Simulation summary

| Formula | System | Method | Remark | log10 of the reaction rate per free site (s⁻¹) from the gas phase at 1 Torr and 100 °C | log10 of the reaction rate per free site (s⁻¹) from the gas phase at 1 Torr and 200 °C | log10 of the reaction rate per free site (s⁻¹) from the gas phase at 1 Torr and 300 °C | log10 of the reaction rate per free site (s⁻¹) from the gas phase at 1 Torr and 400 °C | log10 of the rate constant (s⁻¹) for reaction from the adsorbed state at 100 °C | log10 of the rate constant (s⁻¹) for reaction from the adsorbed state at 200 °C |
|---|---|---|---|---|---|---|---|---|---|
| OH-terminated α-cristobalite SiO₂(101) with 4.9 OH nm⁻² as single silanols | reaction O-H* + Si3H8 → O-SiH2(SiH3)* + SiH4 (first ligand exchange), A_cell = 1.63 nm² | transition-state theory on HSE06-D3(BJ)//r2SCAN+rVV10 with a CCSD(T) cluster correction | r2SCAN+rVV10 missed its lab check on barriers | -18.3 | -14.3 | -11.8 | -9.9 | -13.9 | -8.5 |